{"formula": "Gd₂MoO₂", "sg": "I4/mmm, #139", "xc": "PET-OMat-S (machine-learned potential)", "shear modulus (VRH average) [GPa]": 28.43, "Hill-averaged Young's modulus [GPa]": 68.56, "elastic stiffness coefficient c11 [GPa]": 91.85, "elastic stiffness coefficient c12 [GPa]": 39.74, "elastic stiffness coefficient c13 [GPa]": 21.55, "elastic stiffness coefficient c33 [GPa]": 39.73}
{"formula": "Rh₄AuMg₃", "sg": "I4/mmm, #139", "xc": "PET-MAD-S 1.6 (machine-learned potential)", "shear modulus (VRH average) [GPa]": 63.21, "Hill-averaged Young's modulus [GPa]": 165.7, "max. Γ phonon freq. (computed cell) [cm^-1]": 333.6, "total energy with respect to the P4/mmm-ordered phase [meV atom⁻¹]": -22.99, "Hill-averaged Poisson ratio": 0.311, "longitudinal wave speed c_L in a polycrystal [km s⁻¹]": 4.923}
{"formula": "Pb3SnSe2Te2", "sg": "R3m", "xc": "PET-MAD-S 1.6 (machine-learned potential)", "shear modulus (VRH average) [GPa]": 21.45, "Hill-averaged Young's modulus [GPa]": 55.11, "elastic stiffness coefficient c11 [GPa]": 69.88, "elastic stiffness coefficient c12 [GPa]": 24.16, "elastic stiffness coefficient c13 [GPa]": 34.19, "elastic stiffness coefficient c33 [GPa]": 59.35}
{"formula": "PbIn₂O₄", "sg": "Fd-3m, #227", "xc": "MACE-MPA-0 (machine-learned potential)", "shear modulus (VRH average) [GPa]": 19.84, "Hill-averaged Young's modulus [GPa]": 55.99, "elastic stiffness coefficient c11 [GPa]": 129.3, "elastic stiffness coefficient c12 [GPa]": 92.33, "elastic stiffness coefficient c44 [GPa]": 20.81, "Hill-averaged Poisson ratio": 0.411}
{"formula": "Hg₂Zn₄SeTe₅", "sg": "P3m1, #156", "xc": "PET-OMAD-S+D3(BJ) (machine-learned potential)", "shear modulus (VRH average) [GPa]": 17.97, "Hill-averaged Young's modulus [GPa]": 48.30, "elastic stiffness coefficient c11 [GPa]": 76.88, "elastic stiffness coefficient c12 [GPa]": 36.36, "elastic stiffness coefficient c13 [GPa]": 35.97, "elastic stiffness coefficient c33 [GPa]": 96.49}
{"formula": "Ta₄WCr₃N₄", "sg": "Amm2, #38", "xc": "MACE-MPA-0 (machine-learned potential)", "shear modulus (VRH average) [GPa]": 115.6, "Hill-averaged Young's modulus [GPa]": 305.1, "Hill-averaged Poisson ratio": 0.319, "longitudinal wave speed c_L in a polycrystal [km s⁻¹]": 5.664, "S-wave velocity of the polycrystalline material [km s⁻¹]": 2.918, "Θ_D (elastic) [K]": 432.1}
{"formula": "BeMg₇S₆Se₂", "sg": "P3m1, #156", "xc": "PET-MAD-S 1.6 (machine-learned potential)", "shear modulus (VRH average) [GPa]": 18.67, "Hill-averaged Young's modulus [GPa]": 50.52, "elastic stiffness coefficient c11 [GPa]": 81.07, "elastic stiffness coefficient c12 [GPa]": 48.53, "elastic stiffness coefficient c13 [GPa]": 37.40, "elastic stiffness coefficient c33 [GPa]": 106.5}
{"formula": "Ca₂ZrPt₇P₃", "sg": "I-4m2, #119", "xc": "SevenNet-l3i5 (machine-learned potential)", "shear modulus (VRH average) [GPa]": 30.99, "Hill-averaged Young's modulus [GPa]": 86.95, "elastic stiffness coefficient c11 [GPa]": 180.9, "elastic stiffness coefficient c12 [GPa]": 124.8, "elastic stiffness coefficient c13 [GPa]": 131.1, "elastic stiffness coefficient c33 [GPa]": 215.7}